Computed values

When the (001) Ga5Ti6V surface (P2/m, #10) is calculated with r2SCAN, the surface energy is 1.57 J/m².
When IrLa2O6 (P21/c, #14) is calculated with r2SCAN, the energy of formation is -2.48 eV per atom.
We ran r2SCAN+U on Fe4O9Ti2 (P1, #1) (element: O, face: (1 -1 0)) and found that its energy of a vacancy of O in a face is 2.79 eV.
When the (221) Cr3Si-type Nb3Rh surface is calculated with r2SCAN+rVV10, the surface energy is 3.05 J/m².
We ran r2SCAN on the (010) Mn3Zn11 surface (Immm, #71) (remark: on the first side of (010), next to Zn) and found that its energy of H2O's fragments side by side in r2SCAN is -0.79 eV.
We ran r2SCAN on Ag6Ba8Sr (R-3, #148) and found that its density is 4.95 g/cm³, its energy above competing phases is 3 meV/atom, its cohesive energy is 2.57 eV/atom and its states at Fermi level is 0.84 per eV per atom.
When Ba2LaCu2CoO7 (Ima2) is calculated with r2SCAN, the net moment is 0.01 μB per atom.
We ran HSE06 with spin-orbit coupling where it matters, over all directions on Ac3O7U (Cmcm, #63) (remark: without spin-orbit coupling) and found that its mean electron mass is 3.90 electron masses.
We ran r2SCAN on the (22-1) O5PSb surface (C2/c, #15) (remark: may be polar) and found that its surface energy is 1.31 J/m².
When AlCu2InS3Se (P1, #1) is calculated with derived from a search for surface states (r2SCAN) (remark: may differ on a face or cut of like energy), the share of the crystal's semilocal gap that the face keeps is 100 %.
We ran r2SCAN+rVV10 on the (111) surface of Zr8ON2 (C2/m) and found that its work function is 3.31 eV.
When mullite-type Al4Bi2O9 is calculated with a search for surface states (r2SCAN) (remark: may differ on a face or cut of like energy), the computed semilocal surface band gap is 3.31 eV.